formula & symmetry & case & theory & remark & result \\
\hline
cyclo[CH(O)CHCHCHCHCH]_ads → cyclo[CCHCHCH(O)CHCH]_ads + H_ads at the iridium (100) surface & - & - & rev-vdW-DF2 & not checked against measurements & reaction energy (each species adsorbed separately) -0.06 eV \\
HCl adsorbed on Si-terminated IrSi(011) (axes b < a < c) precovered with 10.2 P per nm² & - & 1.57 nm² cell & optB88-vdW//rev-vdW-DF2 & the same calculation in rev-vdW-DF2 missed its lab check on clean surfaces & adsorption energy (negative if bound) -0.30 eV; change in adsorption energy from the clean surface (positive if weaker) 0.07 eV \\
SiH2SiH2 adsorbed on O-precovered (5.9 nm⁻²) Si-terminated Mo3Si(110) & - & A = 1.35 nm² & rev-vdW-DF2 & an adsorbate has partly split & shortest bond from adsorbate Si to surface Si 2.32 Å; shortest bond from adsorbate Si to surface Mo 2.48 Å; shortest bond from adsorbate H to surface Mo 1.78 Å; longest Si-H bond length within the adsorbate 1.84 Å; Si-Si bond length within the adsorbate 2.72 Å \\
Si(100)-2×1 surface with one NH2 and one H per dimer and all NH2 groups aligned on one side of the row & - & reaction N-H* + Sn(NMe2)4 → N-Sn(NMe2)3* + HNMe2 (first ligand exchange), simulation cell of area 1.18 nm² & RPBE//r2SCAN+rVV10 & r2SCAN+rVV10 missed its lab check on barriers & activation barrier (from the adsorbed state) 0.64 eV; transition-state energy (relative to the separated reactants) 1.36 eV; reverse barrier (from the adsorbed products) 0.28 eV; overall barrier (largest rise from any state to a later one, desorption included) 1.36 eV \\
hydroxylated wurtzite ZnO(0001), with 5.6 bridging OH per nm² & - & surface O atom (bonded to Zn, and to Sn of the adsorbate; accepting an H bond from O; 0.5 Å above the adsorbate-free surface's top heavy atom) beside the adsorbed product of the step O-Sn(NMe2)3* + H2O → O-Sn(NMe2)2(OH)* + HNMe2 (earlier: Sn(NMe2)4 binds at O-H and loses NMe2 as HNMe2), coverage 0.92 per nm² & r2SCAN ΔSCF on r2SCAN+rVV10 geometries & its lab check passed, but had no case like this; the slab has an unscreened polarization field; the slab's own field lowers the top's lines by roughly 0.2 eV against the substrate's; the product may have lower forms & core-level O 1s binding energy (from the vacuum level of the adsorbate-free surface, calibrated to one measured line) 532.20 eV; core-level O 1s binding-energy shift (relative to the substrate's own line) -1.08 eV; initial-state part of the O 1s shift (relative to the substrate's own line) -1.15 eV \\
TiN/AlN/TiN stack in short circuit ((0001)-oriented wurtzite film, Ti-terminated (111) electrodes) & - & 8 cation planes thick, rock-salt TiN strained to fit the film, abrupt single-domain model, with 1 N added for each outermost cation at its top interface, polarized away from the top interface & RPBE on r2SCAN+rVV10 geometries & not checked against measurements; an electrode reconstructed; includes any change in the interface's reconstruction & energy change from the stoichiometric interface (relative to N2 at 0 K, uncorrected) -0.25 eV per N added \\
ZrO2 (polar orthorhombic, Pca2_1) with Sr on 3.12% of cation sites and O-site vacancies of which 1.56% of O sites are compensating and 3.12% uncompensated & - & zero stress, one Zr31SrO61 SQS supercell, coherent switching, oxygen moving across the cation planes, Pbcm pathway & r2SCAN+rVV10 & - & volume per cation site (at the transition state) 32.96 Å³; computed band gap (at the transition state) 1.26 eV \\
c-CH2CH2CHCHCH2CHCHCH/Pt(111) & - & - & rev-vdW-DF2 & - & shortest bond from adsorbate C to surface Pt 2.11 Å; longest C-C bond length within the adsorbate 1.53 Å \\
amorphous InGaZnO4 with 6.9 OH per nm² & - & reaction O-H* + Zr(NMe2)4 → O-Zr(NMe2)3* + HNMe2 (first ligand exchange), 1.16 nm² cell & r2SCAN+rVV10 & one patch of a glass that a learned potential made & computed gap of the thin slab with its surface states (before the step) 1.86 eV; computed gap of the thin slab with its surface states (after the step, with any gaseous product gone) 0.69 eV \\
homogeneous gas reaction in which HfH2(CH3O)2 and SiH4 swap ligands to yield HfH3(CH3O) and SiH3OCH3 & - & - & transition-state theory with Eckart tunneling on PBE0-D3(BJ)//ωB97X-D3(BJ) & not checked against measurements & log10 of the rate constant in cm³ molecule⁻¹ s⁻¹ (100 °C, high-pressure limit) -26.5; log10 of the rate constant in cm³ molecule⁻¹ s⁻¹ (200 °C, high-pressure limit) -22.7; log10 of the rate constant in cm³ molecule⁻¹ s⁻¹ (300 °C, high-pressure limit) -20.3; log10 of the rate constant in cm³ molecule⁻¹ s⁻¹ (400 °C, high-pressure limit) -18.9 \\
Si monovacancy near the interface between Si3N4 and Si(111) & - & 3.7 Å into Si from interface 1, 4-fold Si-coordinated site & r2SCAN & one site in one model; one charge is only metastable; the defect moves or rebonds away from this site; the same calculation in HSE06 missed its lab check & transition level above valence band of Si (+2/+1) -0.16 eV; transition level above valence band of Si (+2/0) -0.52 eV; transition level above valence band of Si (+1/0) -0.89 eV; transition level above valence band of Si (-1/-2) 1.17 eV \\
bare C54-phase TiSi2(001) & - & surface Ti atom (bonded to 8 Si, and to Cl and Al of the adsorbate; 0.1 Å above the adsorbate-free surface's top heavy atom) beside reacted AlMeCl2 (inserted into a surface bond), coverage = 0.64/nm2 & PBEsol ΔSCF on r2SCAN+rVV10 geometries & its lab check passed, but had no case like this; the thin slab distorts; the surface is metastable, as it has a lower form; its calibration, in a metal, may not carry over; other products may be lower & core-level Ti 2p3/2 binding energy (from the Fermi level, calibrated to one measured line) 454.10 eV \\
α-cristobalite SiO2(101) slab with single (Q3) silanols at a coverage of 4.9 nm⁻² & - & surface O atom (bonded to Si, and to Bi of the adsorbate; 0.4 Å below the adsorbate-free surface's top heavy atom) beside the adsorbed product of the step O-BiCl2* + Sb(SiMe3)3 → O-BiCl(Sb(SiMe3)2)* + SiMe3Cl (earlier: BiCl3 binds at O-H and loses Cl as HCl), coverage = 0.61/nm2 & PBEsol ΔSCF on r2SCAN+rVV10 geometries & its lab check passed, but had no case like this; the product may have lower forms; less sure, as electrons probably drifted into a level that the hole pulls down & core-level O 1s binding energy (from the vacuum level of the adsorbate-free surface, calibrated to one measured line) 536.33 eV; core-level O 1s binding-energy shift (relative to the substrate's own line) -1.62 eV \\
perovskite-type SrTiO3 in which barium replaces 4 of the strontium atoms in 8 formula units & - & one quasi-random cell, (111) film clamped to the lattice of SrRuO3, space group Cc, pseudocubic axes a ≤ b ≤ c, single domain at 0 K and fixed strain & PBEsol & the same calculation in r2SCAN+rVV10 missed its lab check; for one orientation of the dopants; seems to include a switch that may be irreversible; the cell is polar, so this may be a frozen ferroelectric's response; r2SCAN+rVV10 missed a lab check of how strain shifts anatase's soft mode; omits the quantum motion that keeps real SrTiO3 non-polar & polarization induced by 1 MV/cm (normal to the film, in the softer sense) 58.68 μC/cm²; energy density stored at 1 MV/cm (normal to the film, in the softer sense) 2.58 J/cm³ \\
lone chromium adatom on monolayer MoTe2 & - & - & r2SCAN+rVV10 & the program warned about an electronic state & distance to the nearest Te atom (at its lowest site) 2.75 Å; height above the clean surface's outermost atom (at its lowest site) 1.78 Å; Bader charge (at its lowest site) 0.49 e; magnitude of its Hirshfeld spin moment (at its lowest site) 4.81 μB \\
amorphous multicomponent oxide with In, Ga and Zn cations in a mole ratio of 1:1:4 & - & O atom (bonded to 2 In and 1 Ga; 3.36 Å from the defect) at an O vacancy with one H 4.2 Å away (charge -1; as H on metal; the missing O was bonded to 4 Zn; the metals nearest to the vacant site are Zn at 1.5 Å, Zn at 1.7 Å, In at 2.1 Å, Zn at 2.7 Å and Zn at 3.3 Å) & LAK on r2SCAN geometries & such values missed their lab check; a learned potential made the glass; it may ionize in a larger cell; metals trap two of the electrons, and in HSE06 such forms are almost never as stable as charge +1 & quadrupole coupling C_Q of ¹⁷O 4.42 MHz \\
C_O near the a-Al2O3/a-InGaZn4O7 interface & - & a-Al2O3 side of interface 1, d = 0.3 Å & HSE06 & one site in one model; one charge is only metastable; includes a wider rearrangement of the stack; this method missed its lab check & transition level above valence band of amorphous InGaZn4O7 (+2/+1) 3.10 eV; transition level above valence band of amorphous InGaZn4O7 (+2/0) 2.60 eV; transition level above valence band of amorphous InGaZn4O7 (0/-2) 2.76 eV \\
4H-SiC(000-1), with one H on each top C atom, after replacing 6.1 H per nm² by Br & - & removal of one surface atom as SiBr4(g), 0.98 nm² cell & HSE06//r2SCAN+rVV10 & not checked against measurements; an upper bound; on the hexagonally stacked one of this polytype's two terraces & removal energy (at the easiest site found, with any ligands taken from the surface) 3.26 eV \\
wurtzite GaN & - & complex formed by silicon replacing gallium and scandium replacing gallium, q = +1, point group C1 & RPBE at r2SCAN's lattice & - & mean distance from Si to 4 N neighbours (for the defect's Si) 1.775 Å \\
β-Si3N4 & P63/m & C on Si's site next to Ge on Si's site, charge -1, spin 1/2, about C1 symmetry, nucleus: Si with 4 N at 1.72 to 1.75 Å, 2.75 Å from the atom with the most spin & HSE06 & the isotropic part lacks core polarization & isotropic ²⁹Si hyperfine coupling a -45.2 MHz; axial ²⁹Si hyperfine coupling b (A∥ = a + 2b) -2.22 MHz \\
gaseous SiBr3 & - & name: tribromosilyl radical & G0W0@ωB97X-D3(BJ)//ωB97X-D3(BJ) & not checked against measurements & binding energy of occupied level 7 (counted from the highest, with levels of like energy grouped) 13.6 eV; binding energy of occupied level 8 (counted from the highest, with levels of like energy grouped) 16.7 eV; binding energy of occupied level 9 (counted from the highest, with levels of like energy grouped) 17.3 eV; binding energy of occupied level 10 (counted from the highest, with levels of like energy grouped) 24.5 eV; binding energy of occupied level 11 (counted from the highest, with levels of like energy grouped) 25.3 eV \\
diffusion of the interstitial O in bulk tetragonal WSi2 & - & - & PBEsol & the same calculation in r2SCAN missed its lab check & migration barrier 0.96 eV \\
rutile SnO2 & - & selenium replacing oxygen, neutral, Se relaxed off-center & r2SCAN & - & on-site force constant of Se (softest direction) 7.0 eV/Å²; on-site force constant of Se (intermediate direction) 17.3 eV/Å²; on-site force constant of Se (stiffest direction) 32.7 eV/Å² \\
reaction Ru(Me-amd)2(CO)2* → Ru(Me-amd)(CO)2* + Me-amd* on Al-terminated RuAl(100) precovered with 22.3 Ru per nm² & - & 1.61 nm² cell, Me-amd: N,N'-dimethylacetamidinate & harmonic transition-state theory on RPBE//rev-vdW-DF2 & the surface itself rearranges; the layer rearranges into a higher form than its reference, and a lower one may exist; the search may have missed a lower arrangement of the layer; no saddle, as the path falls straight to the products; may be too fast, as any rise to the separated fragments isn't counted & log10 of the reaction probability per collision from the gas (300 °C) 0.0 \\
regular Ge–Ge bond with 2 extra H near the interface of Ge(001) capped by GeO2 (model 2) & - & in the germanium, 0.0 Å away from interface 1 & HSE06 & one site in one model; one charge is only metastable; the passivant doesn't stay bonded at the defect; the defect moves or rebonds away from this site; this method missed its lab check & transition level above valence band of Ge (+2/0) -0.08 eV; transition level above valence band of Ge (+1/0) -0.26 eV \\
ZrCp(NMe2)3 adsorbed on bare TiN(111), ending in Ti & - & 0.68 intact molecules per nm² & r2SCAN+rVV10 & the slab's magnetism is unchecked; the slab's magnetism is probably much exaggerated; at best metastable, as a reacted form is lower in r2SCAN+rVV10 & shortest bond from adsorbate N to surface Ti 2.19 Å; shortest bond from adsorbate H to surface Ti 2.14 Å; largest change in Zr-N bond length on adsorption 0.246 Å; largest change in Zr-C bond length on adsorption 0.101 Å; largest change in C-H bond length on adsorption 0.027 Å \\
reaction Ru(cymene)(chd)* → Ru(chd)* + cymene* on Ru(10-15) & - & chd: 1,3-cyclohexadiene, cymene: p-cymene & RPBE//rev-vdW-DF2 & the barrier may be too low, as DFT didn't follow the whole path & energy of the transition state relative to the gas-phase reactant -1.27 eV \\
ordered In0.5Ga0.5As & - & gallium recoil atom, CuAu-ordered zinc-blende lattice, recoiling atom coordinated by 4 As, 144-atom supercell at 0 K, launched along [0.32 -1 -0.62] (23° from the nearest bonded neighbour), 1.0 Å impact parameter on the As atom 2.3 Å ahead, one trajectory, recoil energy 24.8 eV & r2SCAN molecular dynamics & - & potential energy over the perfect crystal's (at 58.37 fs) 10.32 eV; potential energy over the perfect crystal's (at 87.13 fs) 14.04 eV; potential energy over the perfect crystal's (at 128.64 fs) 16.28 eV; potential energy over the perfect crystal's (at 194.22 fs) 19.95 eV; potential energy over the perfect crystal's (at 296.24 fs) 17.31 eV; potential energy over the perfect crystal's (at 436.59 fs) 15.78 eV \\
Si2N2O & Cmc21 & Sb on Si's site, net spin 1 μB at charge 0 and 0 μB at charge -1 & r2SCAN & such values missed their lab check & relaxation energy (charge 0, from the geometry of charge -1) 1.18 eV; Huang Rhys factor (charge 0, from the geometry of charge -1) 39; effective phonon energy (charge 0, along the 0/-1 configuration coordinate) 25 meV; relaxation energy (charge -1, from the geometry of charge 0) 1.30 eV; Huang Rhys factor (charge -1, from the geometry of charge 0) 37; effective phonon energy (charge -1, along the 0/-1 configuration coordinate) 30 meV \\
hydroxylated monoclinic HfO2(-111), with 2.3 terminal OH and 2.3 bridging OH per nm² & - & band of the bend of CH bonded to two C and Hf (mixed with the C-C stretch of CH bonded to two C and Hf; the highest in wavenumber of 6 such; 4 modes per cell) at the reacting site after the step O-H* + HfCp2Cl2 → O-Hf(C5H5)2Cl* + HCl, 1.3 nm² cell & r2SCAN+rVV10 & such values missed their lab check in r2SCAN+rVV10; the product may have lower forms & harmonic wavenumber (intensity-weighted mean) 1471 cm-1; harmonic wavenumber with D in place of H 1353 cm-1 \\
amorphous In-Ga-Zn oxide (In:Ga:Zn = 3:1:1) & - & O atom (bonded to 2 In and 1 Ga; 3.54 Å from the defect) at interstitial H (charge -1; as H on metal; nearest metals In at 1.9 Å, In at 1.9 Å, Ga at 3.2 Å, Ga at 3.3 Å and Ga at 3.3 Å) & LAK on r2SCAN geometries & such values missed their lab check; a learned potential made the glass; usually not the lowest form at this charge & quadrupole coupling C_Q of ¹⁷O 4.75 MHz \\
amorphous multicomponent oxide with In, Ga and Zn cations in a mole ratio of 3:1:2 & - & O atom (bonded to 3 In and 1 Zn; 3.94 Å from the defect) at interstitial H (charge +1; as a hydroxyl; nearest metals Zn at 2.4 Å, In at 2.5 Å, Zn at 2.7 Å, In at 2.8 Å and Ga at 2.8 Å) & r2SCAN & not checked against measurements; a learned potential made the glass; without the cell's charged background, about 0.2 eV higher per unit of positive charge; with the core hole its sign may differ & initial-state O 1s binding-energy shift (relative to its element's mean in the defect-free film) -0.04 eV; initial-state O 1s binding-energy shift (relative to the same atom without the defect) 0.16 eV \\